Computed values

At the DFT-PBEsol level, YRh₂Zn₃ (No. 51) shows a formation enthalpy of -0.51 eV per atom.

At the r2SCAN+rVV10 level, RbTlO (No. 12) shows a formation enthalpy of -1.11 eV per atom.

According to DFT-r2SCAN, TaBeB (No. 74) has a formation enthalpy of -0.64 eV per atom.

At the DFT-HSE06 level, NaAlS₂ (No. 166) shows a formation enthalpy of -1.31 eV per atom.

According to DFT-r2SCAN, ThIrAu (No. 139) has a formation enthalpy of -0.89 eV per atom.

At the DFT-r2SCAN level, SrMg₇P (No. 107) shows a formation enthalpy of -0.24 eV per atom.

According to DFT-r2SCAN, LiB₂O₃F (No. 146) has a formation enthalpy of -2.72 eV per atom.

At the DFT-r2SCAN level, CaMgC₆P (No. 156) shows a formation enthalpy of -0.30 eV per atom.

According to DFT-r2SCAN, NaCdSb (No. 216) has a formation enthalpy of -0.42 eV per atom.

According to r2SCAN+rVV10, AgSbS2 (Cmc21) has a formation enthalpy of -0.21 eV per atom. Measurements on AgSbS2 (phase not stated) find a formation enthalpy of -103 kJ/mol (298 K, EMF).

At the DFT-HSE06 level, Tl₃OCl (No. 221) shows a formation enthalpy of -0.42 eV per atom.

At the r2SCAN+rVV10 level, NaGaOSe (Pmc21) shows a formation enthalpy of -1.54 eV per atom.

At the DFT-r2SCAN level, USc₂C₃ (No. 71) shows a formation enthalpy of -0.58 eV per atom.

According to DFT-HSE06, CaSi(BO₃)₂ (No. 148) has a formation enthalpy of -2.79 eV per atom.

According to DFT-r2SCAN, CaIn4Pb4 (I4/mmm) has a formation enthalpy of -0.12 eV per atom.

At the DFT-r2SCAN level, Suzuki phase Na₆CdCl₈ shows a formation enthalpy of -1.96 eV per atom.

At the DFT-r2SCAN level, Ba₄AlSi₃ (No. 8) shows a formation enthalpy of -0.46 eV per atom.

According to DFT-r2SCAN, MoReO₅ (No. 38) has a formation enthalpy of -1.84 eV per atom.

According to r2SCAN+rVV10, K₂MgBr₄ (No. 139) has a formation enthalpy of -1.84 eV per atom.

At the DFT-PBEsol level, Li₂SrMg₂Pt (No. 164) shows a formation enthalpy of -0.37 eV per atom.

According to DFT-r2SCAN, BaPtAl (No. 198) has a formation enthalpy of -0.92 eV per atom.

According to DFT-r2SCAN, CoIrBe₂ (No. 225) has a formation enthalpy of -0.41 eV per atom.

At the HSE06+D3 level, rhombohedral barium metatitanate shows a formation enthalpy of -3.35 eV per atom. Experimentally, BaTiO3 (P4mm) has a formation enthalpy of -1659.8 kJ/mol (298 K).

According to DFT-PBEsol, KNaSc₂O₄ (No. 166) has a formation enthalpy of -2.88 eV per atom.